Simulation summary

Task: estimate the HSE06 ΔSCF on r²SCAN geometries result for an O atom (neighbours In at 2.06 Å (which has 4 O), In at 2.21 Å (5 O), In at 2.21 Å (6 O), In at 2.37 Å (6 O); 2.76 Å from the defect) at an O vacancy (charge +2; the missing O was bonded to 4 In; nearest metals In at 2.2 Å, In at 2.4 Å, In at 2.5 Å, In at 2.5 Å and In at 3.0 Å) in amorphous In-Ga-Zn oxide (In:Ga:Zn = 3:2:1) (remark: not checked against measurements; a learned potential made the glass; without the cell's charged background, about 0.2 eV higher per unit of positive charge).
Answer: O 1s BE shift vs. mean O BE of the defect-free film 0.55 eV

Task: estimate the LAK ΔSCF on r²SCAN geometries result for a hydroxyl's O at interstitial H (charge +1) in a-InGaZnO (In:Ga:Zn = 1:1:2) (remark: a learned potential made the glass; without the cell's charged background, about 0.2 eV higher per unit of positive charge; some sites include a lasting rearrangement of the glass).
Answer: O 1s ⟨ΔEb⟩ over 34 sites (zero at the mean O binding energy of the film without defects) 1.67 eV, lowest O 1s core-level shift among 34 sites, relative to the mean O 1s binding energy of the defect-free film 0.88 eV, shift in O 1s core-electron binding energy (ΔCEBE) from the O average of the film without defects, maximum of 34 sites 2.50 eV, O 1s XPS binding energy shift from the oxygen average of the defect-free film, mean of the 7 sites coordinated to 2 In and 1 Zn 1.62 eV and O 1s XPS binding energy shift from the oxygen average of the defect-free film, mean of the 3 sites coordinated to 1 In and 1 Ga 1.61 eV